DFT results

Crystal & Case & Method & Remark & Trap energy E$_T$ − E$_V$ for the +1/-1 transition, referenced to the Ge valence band [eV] & E$_C$ − E$_t$ (+1/-1, Ge) [eV] & Thermodynamic charge-state transition energy (+1/-1) measured from the valence band top of amorphous GeO$_2$ [eV] & (+1/-1) charge transition level below the CBM of amorphous GeO$_2$ [eV] \\
\hline
H interstitial close to the Ge(110)/GeO$_2$ interface & 7.7 Å into the Ge from interface 1, bonded to 2 Ge at charge +1, bonded to 1 Ge at charge -1 & hybrid DFT (HSE06) & one site in one model; its depth differs with its charge; this method missed its lab check & 0.35 & 0.31 & 3.55 & 1.63 \\